Calculated properties

With DFT-r2SCAN, we obtain for LaCo₂SnN (Cmcm) a DOS at EF with SOC of 0.40 per eV per atom.